We ran r²SCAN on tetragonal HoPd5Al2 in I4/mmm and found that its density is 10.02 g/cc, its formation energy with respect to competing phases is -47 meV per atom and its D(EF) is 0.23 per eV per atom. We ran r²SCAN on Ag2InGaTe4 in I-4 and found that its density is 5.84 g/cc, its formation energy with respect to competing phases is 2 meV per atom and its atomization energy per atom is 2.86 eV atom⁻¹. When NaBaHg6 in P-6m2 is calculated with r²SCAN, the density is 10.07 g/cc, the atomization energy per atom is 1.08 eV atom⁻¹ and the D(EF) is 0.42 per eV per atom. We ran r²SCAN on Zr4MoZn3 in Im-3m and found that its density is 7.38 g/cc, its formation energy with respect to competing phases is 32 meV per atom, its atomization energy per atom is 4.34 eV atom⁻¹ and its D(EF) is 1.06 per eV per atom. We ran r²SCAN on orthorhombic HfFe2Si2 in Pbcm and found that its density is 8.75 g/cc, its formation energy with respect to competing phases is -14 meV per atom, its atomization energy per atom is 5.54 eV atom⁻¹ and its D(EF) is 0.49 per eV per atom. We ran r²SCAN on tetragonal Sr2ZnMoO6 in I4/m and found that its density is 5.79 g/cc, its formation energy with respect to competing phases is 3 meV per atom and its atomization energy per atom is 5.37 eV atom⁻¹. We ran r²SCAN on orthorhombic Ca2Ni6P5 in Pmmn and found that its density is 4.84 g/cc, its formation energy with respect to competing phases is 163 meV per atom, its atomization energy per atom is 4.45 eV atom⁻¹ and its D(EF) is 0.55 per eV per atom. We ran r²SCAN on Hf3SnO8 in P1 and found that its density is 9.29 g/cc, its formation energy with respect to competing phases is 34 meV per atom and its atomization energy per atom is 7.04 eV atom⁻¹. When RaCa2O3 in P-3m1 is calculated with r²SCAN, the density is 5.89 g/cc, the formation energy with respect to competing phases is 133 meV per atom and the atomization energy per atom is 5.21 eV atom⁻¹. Experiment gives LaB3O6 (C2/c) a density of 4.2 g/cm³ (single crystal, X-ray density, X-ray diffraction). When delta-LaB3O6 is calculated with r²SCAN, the density is 4.88 g/cc, the formation energy with respect to competing phases is 2 meV per atom and the atomization energy per atom is 6.94 eV atom⁻¹. In the lab, BaO (Fm-3m) shows a density of 6.001 g/cm³ (rock salt, 296 K, X-ray density) and a cohesive energy of 5.15 eV per atom (from formation heats). We ran r²SCAN on rock-salt BaO in Fm-3m and found that its density is 5.97 g/cc, its formation energy with respect to competing phases is -514 meV per atom and its atomization energy per atom is 5.19 eV atom⁻¹. When cubic Nb6FeAl in Pm-3 is calculated with rev-vdW-DF2, the density is 7.99 g/cc, the formation energy with respect to competing phases is 39 meV per atom and the D(EF) is 0.76 per eV per atom. We ran r²SCAN on SnGe in F-43m and found that its density is 5.52 g/cc, its formation energy with respect to competing phases is 30 meV per atom, its atomization energy per atom is 3.54 eV atom⁻¹ and its D(EF) is 0.00 per eV per atom. We ran r²SCAN on monoclinic Hf5O2 in C2/c and found that its density is 13.42 g/cc, its formation energy with respect to competing phases is 24 meV per atom, its atomization energy per atom is 7.00 eV atom⁻¹ and its D(EF) is 0.26 per eV per atom. We ran r2SCAN+rVV10 on orthorhombic Zn2PN3 in Cmc2_1 and found that its density is 5.44 g/cc, its formation energy with respect to competing phases is -207 meV per atom and its atomization energy per atom is 4.15 eV atom⁻¹. When La3AlO6 in Cmc21 is calculated with r²SCAN, the density is 5.76 g/cc, the formation energy with respect to competing phases is 23 meV per atom and the atomization energy per atom is 6.87 eV atom⁻¹. We ran r²SCAN on hexagonal MoCoP2 in P6_3/mmc and found that its density is 6.90 g/cc, its formation energy with respect to competing phases is -13 meV per atom, its atomization energy per atom is 4.90 eV atom⁻¹ and its D(EF) is 0.45 per eV per atom. We ran r2SCAN+rVV10 on SrGeSe2 in Pmc21 and found that its density is 5.12 g/cc, its formation energy with respect to competing phases is 42 meV per atom and its atomization energy per atom is 4.15 eV atom⁻¹. When tetragonal HfCuSiAs in P4/nmm is calculated with r²SCAN, the density is 9.03 g/cc, the formation energy with respect to competing phases is 12 meV per atom, the atomization energy per atom is 5.04 eV atom⁻¹ and the D(EF) is 0.15 per eV per atom. When cubic Zr3GaC in Pm-3m is calculated with r²SCAN, the density is 6.48 g/cc, the atomization energy per atom is 6.13 eV atom⁻¹ and the D(EF) is 0.421 per eV per atom. As measured, TaC (Fm-3m) has a density of 14.65 g/cm³ (NaCl type, X-ray) and a cohesive energy of 8.485 eV per atom (NaCl-type). When rock-salt TaC is calculated with r2SCAN+rVV10, the density is 14.50 g/cc, the formation energy with respect to competing phases is -39 meV per atom, the atomization energy per atom is 8.75 eV atom⁻¹ and the D(EF) is 0.30 per eV per atom. When tetragonal NaNi4Zn8 in I4/mmm is calculated with r²SCAN, the density is 7.32 g/cc, the formation energy with respect to competing phases is 17 meV per atom, the atomization energy per atom is 2.61 eV atom⁻¹ and the D(EF) is 0.37 per eV per atom. We ran r²SCAN on EuRuSi2 in P21/m and found that its density is 6.95 g/cc, its formation energy with respect to competing phases is -23 meV per atom, its atomization energy per atom is 5.22 eV atom⁻¹ and its D(EF) is 0.61 per eV per atom. We ran r²SCAN on tetragonal HfTa2N in P4/nmm and found that its density is 15.23 g/cc, its formation energy with respect to competing phases is 54 meV per atom, its atomization energy per atom is 7.68 eV atom⁻¹ and its D(EF) is 0.58 per eV per atom. We ran r²SCAN on MgZrO3 in R3c and found that its density is 4.73 g/cc, its formation energy with respect to competing phases is 48 meV per atom and its atomization energy per atom is 6.57 eV atom⁻¹. We ran r²SCAN on tetragonal ThCuAs2 in P4/nmm and found that its density is 9.15 g/cc, its formation energy with respect to competing phases is 37 meV per atom, its atomization energy per atom is 4.80 eV atom⁻¹ and its D(EF) is 0.27 per eV per atom. When tetragonal TiNiAu in I4mm is calculated with r²SCAN, the density is 11.62 g/cc, the formation energy with respect to competing phases is 8 meV per atom, the atomization energy per atom is 4.72 eV atom⁻¹ and the D(EF) is 0.41 per eV per atom. When Lu5Ga3 in P63/mcm is calculated with r²SCAN, the density is 9.44 g/cc, the formation energy with respect to competing phases is 22 meV per atom, the atomization energy per atom is 4.32 eV atom⁻¹ and the D(EF) is 1.10 per eV per atom. When tetragonal FeGa3 in P4_2/mnm is calculated with r²SCAN, the density is 7.08 g/cc, the formation energy with respect to competing phases is -18 meV per atom and the atomization energy per atom is 3.40 eV atom⁻¹. When cubic MgAl3 in Pm-3m is calculated with r²SCAN, the density is 2.53 g/cc, the formation energy with respect to competing phases is 18 meV per atom, the atomization energy per atom is 3.11 eV atom⁻¹ and the D(EF) is 0.33 per eV per atom. We ran r²SCAN on monoclinic La2Ir2Si in C2/c and found that its density is 10.55 g/cc, its formation energy with respect to competing phases is 56 meV per atom, its atomization energy per atom is 6.28 eV atom⁻¹ and its D(EF) is 0.59 per eV per atom. In experiments on Nb2GaC (P63/mmc), the density is 7.73 g/cm³ (theoretical density from lattice parameters). We ran r²SCAN on MAX-phase Nb2GaC and found that its density is 7.69 g/cc, its formation energy with respect to competing phases is -16 meV per atom, its atomization energy per atom is 6.43 eV atom⁻¹ and its D(EF) is 0.43 per eV per atom.